We ran B3LYP-D4/C-PCM on the second intermediate in the aqueous cleavage of the Si-F bond of Si(SiH3)3-F (a cluster model of silicon after a halogen's etch) by water (2 further explicit waters, in pure water, associative path; at this point: adduct) and found that its Si-F distance (bond to the leaving group) is 1.843 Å, its Si-O distance (new bond) is 1.746 Å and its angle between the new bond and the bond to the leaving group is 84 degrees.
When the transition state for the gas-phase ligand-exchange reaction PtF₆ + SiH₂Cl₂ → PtClF₅ + SiH₂ClF (triplet pathway, step 1 of 2) is calculated with ωB97X-D3(BJ), the Si-F distance (bond that the reaction forms) is 1.71 Å and the Si-F Mayer bond order (bond that the reaction forms) is 0.76.